DFT results

We ran DFT (r2SCAN) on Ni substituting for Cu at the coincidence interface of Al-terminated θ-CuAl2(001) with O-terminated α-quartz SiO2(0001) (substituting on the most open Cu site, one solute atom per 1.08 nm², matched at 3:5 surface cells, rotated by 15°, SiO2 strained by 3.5% and -0.4%) (remark: not checked against measurements; an idealized interface, with no sites tried inside the SiO2; the partner has distorted) and found that its impurity segregation energy with respect to a substitutional lattice site in bulk CuAl2 (negative if bound) is 0.06 eV.
We ran DFT (r2SCAN) on W substituting for Cu at the coincidence interface of Al-terminated θ-CuAl2(001) with N-terminated WC-type TaN(0001) (one solute atom per 1.08 nm², matched at 3:15 surface cells, rotated by 15°, TaN strained by 0.1% and -3.7%) (remark: not checked against measurements; an idealized interface, with no sites tried inside the TaN) and found that its solute binding energy at the most stable site relative to a substitutional site in bulk CuAl2, negative if bound is -1.26 eV.
When CuAl2 (θ phase) (211) twin boundary with Zr on Al sites (solute on the Al site 1.5 Å away from the interface plane, boundary area of 0.74 nm² per solute atom) is calculated with DFT (r2SCAN) (remark: not checked against measurements), the impurity segregation energy with respect to a substitutional lattice site in bulk CuAl2 (negative if bound) is -0.13 eV.